Calculated properties

Calculations on a (11-20)-oriented surface of rhombohedral Pt2AuCu (space group R-3m, #166) (12.4 Å film) with DFT (r2SCAN) yield a work function of 5.09 eV.